Calculated properties

crystal; space group; system; method; remark; result
GeP2; Pa-3; -; DFT (LDA); -; mean density of states in a window of roughly ±0.4 eV centred on E_F 0.249 states/eV per atom
Ta2MnFeRu4; I4/mmm; -; PBEsol+SOC; -; "mean density of states in a window of roughly ±0.4 eV centred on E_F 0.897 states/eV per atom; highest spin moment of any atom 3.189 Bohr magnetons; maximum on-site orbital magnetic moment (absolute value) 0.096 Bohr magnetons"
trigonal Ta2Nb3WC6 (tantalum niobium tungsten carbide); P3m1, trigonal; -; HSEsol; -; mean density of states in a window of roughly ±0.4 eV centred on E_F 0.305 states/eV per atom
rhombohedral Ni-Sn-Pb compound Ni3Sn2Pb; R32, rhombohedral; -; DFT (LDA); -; mean density of states in a window of roughly ±0.4 eV centred on E_F 0.513 states/eV per atom
trigonal Pd-Ag-Au compound Pd9AgAu2; P-3m1, trigonal; -; DFT-HSE06; -; "mean density of states in a window of roughly ±0.4 eV centred on E_F 0.759 states/eV per atom; max. Γ phonon freq. (computed cell) 205.1 cm-1; ΔH_mix relative to Pd3Ag (Pm-3m) and Pd3Au (Pm-3m) -3.371 meV per atom"
orthorhombic HfTiVInC; Pmmm, orthorhombic; -; DFT-PBEsol; -; "mean density of states in a window of roughly ±0.4 eV centred on E_F 0.738 states/eV per atom; max. Γ phonon freq. (computed cell) 685.6 cm-1"
tetragonal Mo2Si (molybdenum silicide); I4/mcm, tetragonal; -; r2SCAN-L; -; mean density of states in a window of roughly ±0.4 eV centred on E_F 0.750 states/eV per atom
rhombohedral Ir-Sn-Pb compound Ir3SnPb2; R32, rhombohedral; -; AM05; -; "mean density of states in a window of roughly ±0.4 eV centred on E_F 0.537 states/eV per atom; ΔH_mix relative to IrSn (P63/mmc) and IrPb (P63/mmc) 2.792 meV per atom"
orthorhombic CrNb2CN2; Immm, orthorhombic; +3% biaxial strain in the (010) plane, other dimensions held; DFT-r2SCAN; -; "mean density of states in a window of roughly ±0.4 eV centred on E_F 0.427 states/eV per atom; max. Γ phonon freq. (computed cell) 675.4 cm-1; highest spin moment of any atom 2.577 Bohr magnetons; energy relative to the unstrained structure 32.94 meV per atom; average in-plane normal stress (+ tensile, − compressive) 15.16 GPa"
tetragonal Zr-Ti-Cu-Cd compound ZrTi2CuCd2; I4/mmm, tetragonal; -; HISS; doubtful: it relaxed to a cell whose proportions differ from the given one's by over 8%; "mean density of states in a window of roughly ±0.4 eV centred on E_F 0.360 states/eV per atom; near-E_F spin polarization -7.69 %; highest spin moment of any atom 1.584 Bohr magnetons"
orthorhombic FrPdO2 (francium palladium oxide); Cmcm, orthorhombic; -; DFT-HSE06; -; mean density of states in a window of roughly ±0.4 eV centred on E_F 0.432 states/eV per atom
orthorhombic Ta-Ti-Co compound TaTiCo; Ima2, orthorhombic; -; vdW-DF3-opt2; -; "mean density of states in a window of roughly ±0.4 eV centred on E_F 1.192 states/eV per atom; ΔH_mix relative to Ta2Co (I4/mcm) and Ti2Co (I4/mcm) 12.22 meV per atom"